Computed values

| Crystal | Space group | Case | Method | Remark | Result |
|---|---|---|---|---|---|
| InAl2P2Sb | P3m1 | - | DFT-HSE06 | doubtful | computed smallest direct gap 0.336 eV |
| Mg6ZnAl | Pm-3 | - | DFT-HSE06 | - | lowest optical phonon at the zone centre (negative if imaginary) 80.92 cm⁻¹ |
| CGe<sub>2</sub> | I-4m2, no. 119 | - | DFT-HSE06 | doubtful | computed smallest direct gap 0.436 eV |
| AsB<sub>2</sub>Sb | P-4m2, no. 115 | [100]–[001] shear strain: +3% | DFT-r2SCAN | - | energy relative to the unstrained cell 5.602 meV/atom; shear stress 3.768 GPa |
| MgAg2SnS4 | P-42m | - | PET-OMat-S (machine-learned potential) | - | volume 24.4 Å³/atom |
| Ni<sub>2</sub>Si<sub>2</sub>Ta | I4/mmm, no. 139 | - | DFT-PBEsol | - | elastic constant C33 335.7 GPa; elastic constant C44 91.11 GPa; Poisson's ratio (Hill average) 0.331; longitudinal speed of sound in a polycrystal 5.930 km/s; transverse speed of sound in a polycrystal 2.983 km/s; elastic Debye temperature 428.1 K |
| K2Mg2AsSb | P4mm | - | DFT-r2SCAN | without LO-TO splitting | highest zone-center phonon frequency 284 cm-1 |
| In<sub>2</sub>Pd | I4/mcm, no. 140 | - | HISS+SOC | - | volume 20.4 Å³/atom |